DFT results

DFT (PBEsol) predicts that w-Al0.67Sc0.33N:Y with Y at 16.7% of cation sites ((0001) epitaxial film, -1% biaxial strain, alloy modeled by one Al24Sc16Y8N48 SQS) (remark: the same calculation in r2SCAN+rVV10 missed its lab check) has an optical permittivity perpendicular to c of 5.89 and an optical permittivity along c of 6.14. rev-vdW-DF2 gives HBr adsorbed on the Si-terminated (112) surface of tetragonal MoSi2 (remark: this method missed its lab check) an adsorption energy (negative if bound) of -0.30 eV. r2SCAN+rVV10 gives monoclinic P21/c HfO2 with 6.25% of the cation sites substituted by W and 3.12% left vacant for charge compensation (unstressed, disorder represented by a single Hf29W2O64 quasirandom cell) (remark: not checked against measurements) an energy relative to the polar Pca21 phase of -46.4 meV per formula unit. LAK ΔSCF on r2SCAN geometries predicts that a Ga atom (neighbours O at 1.83, 1.84, 1.85 and 1.88 Å; nearest metal In at 3.20 Å) in a-InGaZnO (In:Ga:Zn = 10:1:1) (pristine structure from quench run 4) (remark: not checked against measurements; a learned potential made the glass) has a core-level Ga 2p binding-energy shift (relative to its element's mean in the defect-free film) of 0.30 eV. transition-state theory on rev-vdW-DF2//r2SCAN+rVV10 predicts that (benzene)(1,3-cyclohexadiene)ruthenium adsorbed on clean (110) facet of Mo (in-plane cell area 1.12 nm²) (remark: this method missed its lab check on desorption; crowded by its periodic images; the adsorbed molecule has a nearly broken bond) has a Arrhenius activation energy of molecular desorption (250 °C) of 4.81 eV, a log10 of the rate constant of molecular desorption in s⁻¹ (150 °C) of -37.8, a log10 of the rate constant of molecular desorption in s⁻¹ (250 °C) of -26.9, a log10 of the rate constant of molecular desorption in s⁻¹ (350 °C) of -19.4 and a log10 of the rate constant of molecular desorption in s⁻¹ (450 °C) of -14.1. r2SCAN+rVV10 gives the band of the rock of CH3 bonded to Si (the highest in wavenumber of 3 such; 3 modes per cell) at the reacting site after the step O-H* + SiMe3(NMe2) → O-SiMe3* + HNMe2 on hydroxylated MgO(111), with 13.1 bridging OH per nm² (0.9 nm² per periodic cell) (remark: not checked against measurements; the product may have lower forms) an infrared intensity (per cell, field normal to the surface) of 0.6 km/mol. scalar-relativistic CCSD(T) gives an isolated pair of neutral Fe and Cs atoms (lowest electronic state found, relative to the separate atoms) (remark: not checked against measurements; less sure, as one determinant describes the pair poorly) an interaction energy (1.8 Å apart) of 5.892 eV. ωB97X-D3(BJ) gives gaseous SiCl2(OMe) (name: dichloro(methoxo)silicon) a Hirshfeld charge on the Si atom of 0.34 e, a least positive Hirshfeld charge on one Cl atom of -0.12 e, a most positive Hirshfeld charge on one Cl atom of -0.11 e, a Hirshfeld charge on the methoxo ligand of -0.12 e, a Hirshfeld spin population on the Si atom of 0.67 and a lowest Hirshfeld spin population on one Cl atom of 0.11. HSE06 hybrid DFT gives Re on C's site in 4H-SiC (space group P63mc) (on the 2a site with 4 Si neighbours at a mean 1.89 Å) (remark: spin-orbit coupling matters here, and is left out; less sure for a partly filled d or f shell; a charge may not be stable; the host's gap may be too narrow) a transition level above valence band (+3/+2) of 0.60 eV, a transition level below conduction band (+3/+2) of 2.54 eV, a transition level above valence band (+2/+1) of 0.76 eV and a transition level below conduction band (+2/+1) of 2.38 eV. r2SCAN on HSE06 geometries predicts that a pair made of a zinc-on-gallium antisite defect and a zinc-on-gallium antisite defect in indium gallium zinc oxide InGaZnO4 (space group P2/m, no. 10) (Ga and Zn ordered in rows, charge 0, spin 1, about C2h symmetry, nucleus: In with 6 O at 2.15 to 2.21 Å, 4.62 Å from the atom with the most spin, mean of 4 alike) (remark: the isotropic part lacks core polarization) has an isotropic ¹¹⁵In hyperfine coupling a of -11.3 MHz and an axial ¹¹⁵In hyperfine coupling b (A∥ = a + 2b) of 0.18 MHz. RPBE//rev-vdW-DF2 gives an adlayer of PF3 on Ru(0001) (1.02 nm² cell) a mean adsorption energy per adsorbate (negative if bound) (6.9 per nm²) of 0.01 eV. rev-vdW-DF2//r2SCAN+rVV10 gives the reaction CH(CH3)2* → H* + C3H6(g) (β-hydride elimination; the group's β H atom goes to a surface Ge atom that is two bonds from its site) at the two atoms of one dimer (Ge-CH(CH3)2 and Ge-H) on otherwise clean Si(001)-2×1, with its top layer of Ge (A_cell = 2.36 nm²) (remark: not checked against measurements; a state with two lone dangling bonds may have a lower, spin-polarized form) a reaction energy (to the separated products) of 1.97 eV, a reaction energy (to the adsorbed products, before desorption) of 1.03 eV and a desorption energy of the gaseous product of 0.94 eV. CCSD(T)//ωB97X-D3(BJ) gives gaseous NEtMe2 (name: ethyldimethylamine) a vertical ionization energy of 8.43 eV and an adiabatic ionization energy of 7.69 eV. r2SCAN+rVV10 gives one Ir atom on free-standing intact monolayer h-BN under 6% biaxial tension (remark: not checked against measurements) a barrier to pass through the sheet from where it lands of 2.09 eV. r2SCAN meta-GGA predicts that a random fcc Cu0.917Ti0.083 alloy (remark: this method probably overstates the magnetism) has a lattice constant a of 3.621 Å, a mean Cu-Cu bond length of 2.554 Å, a mean Cu-Ti bond length of 2.594 Å and a mean Ti-Ti bond length of 2.742 Å. r2SCAN+rVV10 predicts that a gain peak (mostly the antisymmetric stretch of H bonded to two Si) in the infrared difference spectrum (after less before, reacting groups only, field normal to the surface, 20 cm-1 line width) of the step SiH2Cl* → SiH* + HCl(g) (at two bonded surface atoms (Si-SiH2Cl and Si-H)) on H/Si(110) (H-capped everywhere but the reacting site) (1.3 nm² per periodic cell) (remark: the product may have lower forms) has a harmonic wavenumber of 1567 cm-1.